Calculated properties

Crystal, Symmetry, Case, Method, Remark, Result
rock-salt titanium nitride, Fm-3m, substitutional silver on the titanium site, RPBE, not checked against measurements, triply degenerate eigenvalue of the elastic dipole tensor (> 0 for dilatation of the crystal) 11.0 eV
cubic zinc sulfide, -, "substitutional germanium on the zinc site, energetically preferred configuration in each charge state", DD-r2SCAN, not checked against measurements, "diagonal component of the isotropic elastic dipole tensor, P11 = P22 = P33 (charge state +2, EF at VBM, positive for lattice expansion) 5.0 eV"
diamond cubic silicon, -, "vanadium interstitial, energetically preferred configuration in each charge state", DD-r2SCAN, -, "diagonal component of the isotropic elastic dipole tensor, P11 = P22 = P33 (charge state +2, EF at VBM, positive for lattice expansion) 5.1 eV"
CsCl-type ruthenium aluminide, -, substitutional rhenium on the aluminum site, RPBE, not checked against measurements, triply degenerate eigenvalue of the elastic dipole tensor (> 0 for dilatation of the crystal) 2.5 eV
cubic aluminum arsenide, -, "aluminum vacancy, energetically preferred configuration in each charge state", DD-r2SCAN, the spin is unsure; not checked against measurements, "principal value of the isotropic elastic dipole tensor, P, for q = 0 (positive = expansive) -2.2 eV"
B2 nickel monoaluminide, Pm-3m, substitutional zirconium on the aluminum site, r2SCAN meta-GGA, not checked against measurements, triply degenerate eigenvalue of the elastic dipole tensor (> 0 for dilatation of the crystal) 11.5 eV
zinc-blende indium phosphide, -, "sodium interstitial, most stable configuration on the diffusion path", HSE06 hybrid DFT, the same calculation in r2SCAN missed its lab check, "diagonal component of the isotropic elastic dipole tensor, P11 = P22 = P33 (charge state +1, EF at VBM, positive for lattice expansion) 7.2 eV"
zinc-blende gallium arsenide, F-43m, "arsenic-on-gallium antisite, energetically preferred configuration in each charge state", HSE06 hybrid DFT, -, "principal value of the isotropic elastic dipole tensor, P, for q = 0 (positive = expansive) 4.9 eV"
Pt, Fm-3m, "interstitial B, in the lowest form on its migration path", DFT (PBEsol), this method missed its lab check, triply degenerate eigenvalue of the elastic dipole tensor (> 0 for dilatation of the crystal) 16.4 eV
C, Fd-3m, "B on C's site next to Mg on C's site, in its lowest form at each charge", HSE06 hybrid DFT, -, "diagonal component of the isotropic elastic dipole tensor, P11 = P22 = P33 (charge state +1, EF at VBM, positive for lattice expansion) 31.1 eV"
rock-salt magnesium oxide, -, "hydrogen interstitial, most stable configuration on the diffusion path", HSE06 hybrid DFT, not checked against measurements, "diagonal component of the isotropic elastic dipole tensor, P11 = P22 = P33 (charge state -1, EF at VBM, positive for lattice expansion) 11.8 eV"
fluorite-type cobalt disilicide, Fm-3m, silicon-on-cobalt antisite, r2SCAN meta-GGA, not checked against measurements, triply degenerate eigenvalue of the elastic dipole tensor (> 0 for dilatation of the crystal) 9.0 eV